Simulation summary

| Crystal | System | Theory | Remark | Result |
|---|---|---|---|---|
| SiMe3(NMe2) adsorbed on fluorinated rutile SnO2(110), with 4.7 terminal F and 4.7 bridging F per nm² | undissociated, 0.78 molecules/nm² | r2SCAN+rVV10 | the gap nearly closes, so it's sensitive to the cell and method; at best metastable, as a reacted form is lower in r2SCAN+rVV10 | smallest interatomic distance between non-bonded adsorbate H and surface F atoms 2.10 Å; largest-magnitude change in Si-N bond length on adsorption (signed) 0.105 Å; largest-magnitude change in Si-C bond length on adsorption (signed) -0.026 Å; largest-magnitude change in C-N bond length on adsorption (signed) -0.014 Å |
| Mo(C6H6)2 adsorbed on β-Si3N4(0001) with 6.0 F and 6.0 NH per nm² | coverage 0.67 per nm², intact | r2SCAN+rVV10 | - | smallest interatomic distance between non-bonded adsorbate H and surface F atoms 2.32 Å; largest-magnitude change in Mo-C bond length on adsorption (signed) 0.015 Å |
| CH4 on fluorinated anatase TiO2(101), 5.2 terminal + 5.2 bridging F per nm² | undissociated, 0.86 molecules/nm² | r2SCAN+rVV10 | - | smallest interatomic distance between non-bonded adsorbate H and surface F atoms 2.54 Å; largest-magnitude change in C-H bond length on adsorption (signed) 0.001 Å |